Simulation summary

Bi3AgCs (I4mm, No. 107) was studied in HSE, where its bandgap calculated with the HSE06 hybrid functional equals 0.00 eV. Within phonons alone in r2SCAN, at 300 K, RuCaAsF (P4/nmm, No. 129) is found to have an electron MFP at 300 K from r²SCAN of 12.0 nm.